{"compound": "Al2O3/In0.5Ga0.5As(001) stack (As-terminated substrate)", "system": "O vacancy (charge 0; 1.0 Å into the amorphous Al2O3 from the interface; nearest its centre are As at 1.1 Å, Al at 1.8 Å and Al at 2.1 Å) in a stack", "method": "PBEsol on HSE06 geometries", "remark": "atoms' shifts narrowly missed their lab check; one small model of the interface; the alloy is an ordered stand-in; includes a wider rearrangement of the stack", "defect-induced initial-state Al 2p core-level shift for one atom 3.6 Å from the defect center [eV]": -0.15, "defect-induced initial-state O 1s core-level shift for one atom 3.9 Å from the defect center [eV]": 0.13, "defect-induced initial-state As 3d core-level shift for one atom 3.9 Å from the defect center [eV]": -0.26, "defect-induced initial-state O 1s core-level shift for one atom 4.0 Å from the defect center [eV]": -0.08, "defect-induced initial-state Al 2p core-level shift for one atom 4.1 Å from the defect center [eV]": -0.08}